According to transition-state theory on optB88-vdW//r2SCAN+rVV10, Mo(CO)6 adsorbed on a full inhibitor layer of pivalic acid (bound by tBuCOOH → C5H9O2* + ½ H2; 3.9 per nm²), less one molecule per cell, on bare (100) face of TiN (1.78 nm² cell) (remark: not checked against measurements; its electronic state is in doubt; with estimated vibrations) has a base-10 logarithm of the rate constant for desorption of the intact molecule in s⁻¹ at 150 °C of 11.2, a base-10 logarithm of the rate constant for desorption of the intact molecule in s⁻¹ at 250 °C of 12.2 and a base-10 logarithm of the rate constant for desorption of the intact molecule in s⁻¹ at 350 °C of 12.9.
At the transition-state theory on optB88-vdW//r2SCAN+rVV10 level, H2 adsorbed on a-HfO₂ (6.7 OH/nm²) bearing O-MoOF₃* from O-H* + MoOF₄ → O-MoOF₃* + HF (1.19 nm² cell) (remark: not checked against measurements; one patch of a glass that a learned potential made; the precursor's own reaction is doubtful) shows a base-10 logarithm of the rate constant for desorption of the intact molecule in s⁻¹ at 150 °C of 12.9, a base-10 logarithm of the rate constant for desorption of the intact molecule in s⁻¹ at 250 °C of 12.9, a base-10 logarithm of the rate constant for desorption of the intact molecule in s⁻¹ at 350 °C of 12.9 and a base-10 logarithm of the rate constant for desorption of the intact molecule in s⁻¹ at 450 °C of 12.9.
According to transition-state theory on optB88-vdW//r2SCAN+rVV10, the reaction C8H17S* → C8H17* + S* at a full inhibitor layer of 1-octanethiol (bound by OctSH → C8H17S* + ½ H2; 5.7 per nm²) on bare Ru(0001) (1.57 nm² cell) (remark: r2SCAN+rVV10 missed its lab check on layers' densities and losses; the loss may only thin the layer; the product can fall back, so it assumes a further step that takes 1 s; the products may lie far above their lowest places; with estimated vibrations) has a log10 of net reaction events per site per second at 150 °C, disregarding competing reactions of -3.7, a log10 of net reaction events per site per second at 250 °C, disregarding competing reactions of -3.0, a log10 of net reaction events per site per second at 350 °C, disregarding competing reactions of -2.6 and a log10 of net reaction events per site per second at 450 °C, disregarding competing reactions of -2.3.
At the transition-state theory on r2SCAN+rVV10 level, the reaction Ru(tmm)(CO)3 → C7H5O3Ru* + H* (by C-H scission, and then H2O leaves to the gas; Ru(tmm)(CO)3 = tricarbonyl(trimethylenemethane)ruthenium) at a full inhibitor layer of ethanol (bound by EtOH + OH* → C2H5O* + H2O; 5.7 per nm²), less one molecule per cell, on (0001) surface of wurtzite CoO bearing 5.7 bridging OH groups per square nanometre, representing cobalt native oxide (1.40 nm² cell, gas at 10 Pa) (remark: not checked against measurements; from a constrained structure, not a true saddle; other bonds change too; the inhibitors move aside, over an unknown barrier; with estimated vibrations) shows a log10 of the reverse rate constant in s⁻¹ at 250 °C of 3.6.